formula	case	functional	remark	result
hexagonal BN	complex formed by antisite N on the B sublattice and antisite N on the B sublattice (N_B–N_B), at the measured lattice, charge -1, spin 1/2, about C1 symmetry, nucleus: B with 3 N at 1.43 to 1.44 Å, 2.43 Å from the atom with the most spin	DD-PBE0 on HSE06 geometries	a lower, rearranged state exists	isotropic ¹¹B hyperfine coupling constant 13.9 MHz; ¹¹B anisotropic hyperfine constant b (A∥ = a + 2b) 1.94 MHz; ¹¹B quadrupolar coupling constant CQ 3.59 MHz; spin-up minus spin-down electron count in the atom's Voronoi cell 0.011 electrons
4H-SiC	complex formed by a Mg-for-Si substitution and a B-for-Si substitution (Mg_Si–B_Si), 4H polytype, charge -1, spin 1, on the quasi-cubic site of Si and the quasi-cubic site of Si, about C1 symmetry, nucleus: B with 4 C at 1.67 to 1.78 Å, part of the defect, 1.67 Å from the atom with the most spin	DFT-HSE06	the ground state is unsure; in a test radical the isotropic part was over 25% off the all-electron value	isotropic ¹¹B hyperfine coupling constant -10.7 MHz; ¹¹B anisotropic hyperfine constant b (A∥ = a + 2b) 0.90 MHz